monoclinic Ga2O3, S_O-Be_Ga pair, charge 0, spin 1/2, on the Ga site with 4 O at a mean 1.84 Å and the O site with 3 Ga at a mean 1.91 Å, about Cs symmetry, nucleus: Ga with 4 O at 1.83 to 1.87 Å, 3.25 Å from the atom with the most spin, mean of 2 alike by DD-PBE0 on HSE06 geometries (remark: this charge is never the stable one) → quadrupole coupling eQVzz/h of ⁶⁹Ga 15.9 MHz, net spin on the atom (in its Voronoi cell) 0.001 electrons
the reaction CH3CH2I* → C2H5* + I* on Mo(110) precovered with 2.9 (CH3)3CN per nm², 1.75 nm² cell by rev-vdW-DF2 (remark: not checked against measurements) → reaction energy (each species adsorbed separately) -2.04 eV
hexagonal BN, Si_B-C_B pair, at the measured lattice, charge +1, spin 1/2, about C1 symmetry, nucleus: N with 3 B at 1.45 Å, 3.0 Å from the atom with the most spin by r2SCAN on HSE06 geometries (remark: in a test radical the isotropic part was over 25% off the all-electron value) → isotropic ¹⁴N hyperfine coupling a 18.7 MHz, axial ¹⁴N hyperfine coupling b (A∥ = a + 2b) 4.48 MHz
bare GaN(10-10), etch step *GaCl + Cl2(g) → *GaCl-Cl + Cl (on 1 N), where Cl is shared with Ga (Cl2 splitting its Cl-Cl bond; once the site has reacted with 1 Cl2), 0.99 nm² cell by rev-vdW-DF2//r2SCAN+rVV10 (remark: not checked against measurements; other bonds change too; the product is barely a minimum; the product isn't quite the equation's) → reaction energy (from the separated reactants to the product) -2.17 eV
gaseous Fe(C13H15N2)2 (C13H15N2 has SMILES CC(C)(C)[N-]c1cccc2cccnc12), from the crystal, s.g. C2/c, 4 f.u./primitive cell by rev-vdW-DF2 → dipole moment 0.55 D, mean Fe-N bond length 1.986 Å
3C-GaP, V_P-Mg_Ga pair, charge -3, spin 1/2, about Cs symmetry, nucleus: P with 3 Ga at 2.33 to 2.34 Å and 1 Mg at 2.59 Å, 4.28 Å from the atom with the most spin, mean of 2 alike by DD-PBE0 on HSE06 geometries (remark: the isotropic part lacks core polarization) → isotropic ³¹P hyperfine coupling a 28.8 MHz, axial ³¹P hyperfine coupling b (A∥ = a + 2b) 3.20 MHz
Al2Au (space group Fm-3m), CaF2-type, under pure shear stress on (111) along [11-2] by r²SCAN (remark: not checked against measurements; approximate; only a few wavevectors were tested) → true stress at the first instability (an elastic one) 9.42 GPa, engineering shear strain at the first instability 20.5 %
Co (space group Fm-3m), bound vacancy–phosphorus pair, ferromagnetic, P with 12 Co neighbors by RPBE (remark: rough, from a coarse k-mesh) → relaxation volume -2.7 Å³
3C-SiC (space group F-43m), Cl_C, charge state +2, 1 unpaired electron, free-carrier scattering neglected, defect concentration 1 × 10²⁰ cm⁻³ by r2SCAN + T-matrix and Boltzmann transport (remark: this method missed its lab check on dopants that give free carriers; the defect's scattering is probably a little low; leaves out scattering by the defect's spin or reorientation) → mean phonon-defect scattering rate from the force-constant change alone (2 THz) 0.17 ns⁻¹, mean phonon-defect scattering rate from the force-constant change alone (3 THz) 1.2 ns⁻¹, mean phonon-defect scattering rate from the force-constant change alone (4 THz) 5.9 ns⁻¹, mean phonon-defect scattering rate from the force-constant change alone (6 THz) 220 ns⁻¹, mean phonon-defect scattering rate from the force-constant change alone (8 THz) 110 ns⁻¹, mean phonon-defect scattering rate from the force-constant change alone (12 THz) 100 ns⁻¹
gaseous Sb(NH2), name: amidoantimony by binary-encounter-Bethe (BEB) theory on G0W0 levels//ωB97X-D3(BJ) (remark: not checked against measurements; a ground state's spin is unsure) → total electron-impact ionization cross section at 50 eV 8.07 Å², total electron-impact ionization cross section at 70 eV 8.01 Å², total electron-impact ionization cross section at 100 eV 7.41 Å², total electron-impact ionization cross section at 200 eV 5.49 Å², total electron-impact ionization cross section at 500 eV 3.07 Å², total electron-impact ionization cross section at 1000 eV 1.82 Å²
six-coordinated surface site of ScF3(100), ligand transfer F* + Al(CH3)3 → CH3* + AlF(CH3)2, which hands CH3 to a top Sc atom (originally bonded to 6 F), periodic surface cell, 1.62 nm² in area by transition-state theory on rev-vdW-DF2//r2SCAN+rVV10 (remark: r2SCAN+rVV10 missed its lab check on barriers; a higher saddle may lie on the way; a lower path may exist; the products lie above the transition state) → log10 of the rate of crossing the barrier in s⁻¹ (from the gas at 1 Torr, per free site, 350 °C) 3.9, log10 of the rate constant of crossing the barrier in s⁻¹ (from the adsorbed state, 150 °C) 5.4, log10 of the rate constant of crossing the barrier in s⁻¹ (from the adsorbed state, 250 °C) 6.6, log10 of the rate constant of crossing the barrier in s⁻¹ (from the adsorbed state, 350 °C) 7.4
elementary step Mo(NH)I3* → MoNI3* + H* on β-Mo2N(001) (Mo/N termination) by harmonic transition-state theory on rev-vdW-DF2 (remark: this method missed its lab check on barriers; the program warned about an electronic state; further bonds break past the saddle) → log10 of the forward rate constant in s⁻¹ (200 °C) 3.8, log10 of the forward rate constant in s⁻¹ (300 °C) 5.5, log10 of the forward rate constant in s⁻¹ (400 °C) 6.6, log10 of the backward rate constant in s⁻¹ (300 °C, per site at unit coverages) 1.9
periclase (MgO), V_Mg-Sc_Mg pair, charge 0, spin 1/2, about Cs symmetry, nucleus: Sc with 6 O at 2.03 to 2.18 Å, part of the defect, 4.59 Å from the atom with the most spin by r2SCAN on HSE06 geometries (remark: not checked against measurements; HSE06, which gave the structure, may spread the hole too far) → quadrupole coupling eQVzz/h of ⁴⁵Sc 8.84 MHz
wurtzite AlN (space group P63mc), Ru_Al, charge -1, spin 1, about C3v symmetry, nucleus: Al with 4 N at 1.82 to 1.90 Å, 3.15 Å from the atom with the most spin, mean of 6 alike by HSE06 (remark: the ground state is unsure) → quadrupole coupling eQVzz/h of ²⁷Al -5.55 MHz, field-gradient asymmetry η 0.15, net spin on the atom (in its Voronoi cell) 0.020 electrons, net s spin on the atom (in its PAW sphere) 0.001 electrons, net p spin on the atom (in its PAW sphere) 0.002 electrons, net d spin on the atom (in its PAW sphere) 0.005 electrons
Al3Sc (space group Pm-3m), randomly placed Ti atoms on Sc sites, 2.9 per 100 lattice sites, or 12% of the Sc sites by PBEsol → density 3.14 g/cm³, volume change from the perfect crystal with as many sites (uncertain by 0.5 points or more) -1.4 %
elementary step SiH3Cl* → SiH2Cl* + H* on the F-precovered (10.1 per nm²) Si-terminated RhSi(011) surface of MnP type, axes b < a < c, slab area 1.58 × 10⁻¹⁴ cm² per cell by RPBE//rev-vdW-DF2 (remark: the surface itself rearranges; the layer rearranges into a lower form than its reference; an adsorbed state may be short-lived; the layer has a lower arrangement that the search missed; the saddle has no imaginary mode on a rigid slab; counts from the reactant's rearranged layer; may include a further rebuilding of the surface; the saddle is mainly another motion than the bond's breaking; the reactant is unbound in this method, so this means little) → activation barrier from the adsorbed reactant 0.29 eV
otherwise clean GaN(10-10), reaction CH3* + H* → CH4(g) (recombinative desorption) at two bonded surface atoms (B-CH3 and N-H), 1.32 nm² cell by r2SCAN+rVV10 (remark: not checked against measurements) → reaction energy (to the separated products) 0.53 eV, reaction energy (to the adsorbed products, before desorption) 0.25 eV, desorption energy of the gaseous product 0.28 eV
hydroxylated (101) face of α-cristobalite SiO2 with 4.9 OH nm⁻² present as single silanols, band of the antisymmetric N-C stretch of CH2 bonded to C and N (mixed with the skeletal bend at CH2 bonded to two C; one mode per cell) at the reacting site after the step O-H* + SiMe3(NC4H8) → O-SiMe2(NC4H8)* + CH4, computational cell 1.6 nm² in area by r2SCAN+rVV10 (remark: such values missed their lab check in r2SCAN+rVV10; the product may have lower forms) → harmonic wavenumber 1084 cm-1
TaN (space group P-6m2), (10-10) cleavage through a layer of substitutional Pt on Ta sites, WC-type, Pt at 2.95 atoms/nm² (1 per 4 primitive cells of the plane), neutral cell, cleavage between planes 1.70 Å apart, N outermost on one fracture face and Ta on the other by PBEsol on rescaled r2SCAN geometries (remark: not checked against measurements; may be of another magnetic state) → change in the rigid work of separation per Pt atom (from the pure crystal's) -4.22 eV, peak traction (in rigid separation, estimated at r2SCAN's peak opening) 43.0 GPa, relative change in the peak traction (from the pure crystal's, estimated at r2SCAN's peak opening) -31.6 %
the reaction Si3H8* → SiH3SiH2* + SiH3* on Si-terminated PtSi(011) (axes b < a < c) precovered with 15.8 Si per nm², 1.58 nm² cell by harmonic transition-state theory on r2SCAN+rVV10//rev-vdW-DF2 (remark: the same calculation in rev-vdW-DF2 missed its lab check on clean surfaces' barriers; the search may have missed a lower arrangement of the layer) → log10 of the forward rate constant in s⁻¹ (200 °C) 0.5, log10 of the forward rate constant in s⁻¹ (300 °C) 2.6, log10 of the forward rate constant in s⁻¹ (400 °C) 4.0, log10 of the reaction probability per collision from the gas (300 °C) -9.4
clean GaAs(110) surface, etch step *AsH2 + *AsH → *As + AsH3(g) (AsH3 forming from AsH2 and a neighbouring AsH; once the site has reacted with 3 HBr), simulation box with 1.35 nm² in-plane area by HSE06-D3(BJ)//r2SCAN+rVV10 (remark: not checked against measurements; the initial surface may have a lower form; the product's form varies between like surfaces) → reverse barrier (from the adsorbed products) 0.20 eV
amorphous oxide with a metal composition of In:Ga:Zn = 1:4:1, H atom (neighbours Zn at 1.68 Å (which has 4 O), Ga at 1.73 Å (3 O); nearest O at 2.42 and 2.50 Å) at an O vacancy holding one H (charge -1; as H on metal; the missing O was bonded to 2 Ga and 1 Zn; nearest metals Ga at 1.5 Å, Ga at 1.5 Å, Zn at 2.1 Å, Zn at 3.5 Å and Zn at 3.6 Å) by HSE06 on r2SCAN geometries (remark: such values missed their lab check, which had only other elements; a learned potential made the glass; metals trap two of the electrons, and in HSE06 such forms are almost never as stable as charge +1) → quadrupole coupling C_Q of ²H 0.060 MHz, field-gradient asymmetry η 0.44
N-doped Si3Ge (P-4m2, 0.694% of Si sites substituted, 2.5×10²⁰ cm⁻³), ordered alloy, neutral-dopant supercell, site adjacent to 4 Si atoms, cell held at the pristine r2SCAN lattice, mirror-only site symmetry, spin-orbit coupling omitted by LAK on r2SCAN geometries (remark: not checked against measurements; other states lie between the host-like edges) → theoretical change in the band gap on doping (between the host-like band edges) 0.011 eV
GaF3 + CH3SH → Ga(CH3S)F2 + HF TS (protolysis, gas phase), via the spin-singlet route by ωB97X-D3(BJ) → Ga-F distance (breaking bond) 1.96 Å, Ga-F Mayer bond order (breaking bond) 0.52, H-S distance (breaking bond) 1.64 Å, H-S Mayer bond order (breaking bond) 0.51, Ga-S distance (forming bond) 2.28 Å, Ga-S Mayer bond order (forming bond) 0.83